Simulation summary

LDA+SOC gives Ag2AuSn in P3m1 (remark: doubtful) a mean Fermi velocity ⟨vF⟩ of 10.43 10⁵ m/s.
vdW-DF2 gives TiPt2S2Se4 in P3m1 a volume of 24.0 A^3/atom.
r2SCAN+D3(BJ) predicts that C10H6As4O4 in Fmmm (+1.2% equibiaxial strain in (001)) has a DOS within ~0.4 eV of EF of 0.052 states/eV per atom.
MN15-L gives Ir4CoAl5 in P4/mmm a DOS within ~0.2 eV of EF of 0.208 states/eV per atom, a spin polarization near the Fermi level of 39.29 % and a largest local spin magnetic moment μ_spin of 0.865 μ_B.